{"formula": "the reaction HCOOH* → COOH* + H* on Ru(10-15) precovered with 1.8 (Cp) per nm²", "case": "1.69 nm² cell", "xc": "harmonic transition-state theory on RPBE//rev-vdW-DF2", "remark": "any barrier to entering the layer is left out; no saddle, as the path falls straight to the products", "log10(s_r) at 300 °C, with s_r the reactive sticking coefficient without blocking by the layer": -0.3}
{"formula": "Si2Cl6* → SiCl2SiCl3* + Cl* on NiSi2(111), Si-terminated, 5.2 CH2CHCH2 nm⁻² precoverage", "case": "1.15 nm² cell", "xc": "harmonic transition-state theory on rev-vdW-DF2", "remark": "this method missed its lab check on clean surfaces' barriers; the layer has a lower arrangement that the search missed; the surface itself rearranges; the search may have missed a lower arrangement of the layer; the barrier may be too low, as DFT didn't follow the whole path; may be too fast, as any rise to the separated fragments isn't counted", "log10(s_r) at 300 °C, with s_r the reactive sticking coefficient without blocking by the layer": -17.4}
{"formula": "(CH3)2NNH2* → N(CH3)2* + NH2* on Mo(110) precovered with 5.3 I atoms/nm²", "case": "1.12 nm² cell", "xc": "harmonic transition-state theory on r2SCAN+rVV10//rev-vdW-DF2", "remark": "the same calculation in rev-vdW-DF2 missed its lab check on clean surfaces' barriers; the barrier may be too high, as the path starts above the reactants' lowest state; the layer rearranges into a higher form than its reference, and a lower one may exist; any barrier to entering the layer is left out; may be too fast, as any rise to the separated fragments isn't counted", "log10(s_r) at 300 °C, with s_r the reactive sticking coefficient without blocking by the layer": -3.3}
{"formula": "elementary step H2O2_ad → 2 OH_ad on Rh(111) with a Cl precoverage of 6.0 × 10¹⁴ atoms/cm²", "case": "1.01 nm² cell", "xc": "harmonic transition-state theory on rev-vdW-DF2", "remark": "this method missed its lab check on clean surfaces' barriers; the saddle has no imaginary mode on a rigid slab; any barrier to entering the layer is left out; the saddle is mainly another motion than the bond's breaking", "log10(s_r) at 300 °C, with s_r the reactive sticking coefficient without blocking by the layer": -0.2}
{"formula": "decomposition of *Ir(CH2CHCH2)3 to *Ir(CH2CHCH2)2 and *CH2CHCH2 on CO-modified Ir(111) (CO coverage 5.6 nm⁻²)", "case": "1.61 nm² cell", "xc": "harmonic transition-state theory on r2SCAN+rVV10//rev-vdW-DF2", "remark": "the same calculation in rev-vdW-DF2 missed its lab check on clean surfaces' barriers; the barrier may be too high, as the path starts above the reactants' lowest state; any barrier to entering the layer is left out; no saddle was found on the path; may be too fast, as any rise to the separated fragments isn't counted", "log10(s_r) at 300 °C, with s_r the reactive sticking coefficient without blocking by the layer": 0.0}
{"formula": "reaction Pt(CH3)3(Cp)* → Pt(CH3)2(Cp)* + CH3* on Si-terminated PtSi(011) (axes b < a < c) precovered with 17.7 Pt per nm²", "case": "1.58 nm² cell", "xc": "harmonic transition-state theory on optB88-vdW//rev-vdW-DF2", "remark": "the same calculation in rev-vdW-DF2 missed its lab check on clean surfaces' barriers; the barrier may be far too high, as the path may not begin at the reactant's lowest pose; may be too fast, as any rise to the separated fragments isn't counted", "log10 of the reactive sticking coefficient at 300 °C": 0.0}
{"formula": "Al(CH3)2Cl* → Al(CH3)Cl* + CH3* on Br-precovered, Al-terminated Al3Ti(110) (8.6 Br/nm²)", "case": "1.4 nm² cell", "xc": "harmonic transition-state theory on rev-vdW-DF2", "remark": "this method missed its lab check on clean surfaces' barriers; the layer has a lower arrangement that the search missed; counts from the reactant's rearranged layer; the top may be too high, as its layer is in a higher form than the reactant's; may include a further rebuilding of the surface; a lower path, on which other bonds change too, may exist; only an estimate, as no saddle converged; may be too fast, as any rise to the separated fragments isn't counted", "log10(s_r) at 300 °C, with s_r the reactive sticking coefficient without blocking by the layer": -41.3}
{"formula": "H loss from SiH3N(CH3)2* to form SiH2N(CH3)2* and H* on the Si-terminated (112) facet of tetragonal-phase MoSi2 already carrying 16.9 Si adatoms per nm²", "case": "1.24 nm² cell", "xc": "harmonic transition-state theory on r2SCAN+rVV10//rev-vdW-DF2", "remark": "the same calculation in rev-vdW-DF2 missed its lab check on clean surfaces' barriers; the layer has a lower arrangement that the search missed; the surface itself rearranges; the layer rearranges into a lower form than its reference; may be too fast, as any rise to the separated fragments isn't counted", "log10 of the reactive sticking coefficient at 300 °C": -4.3}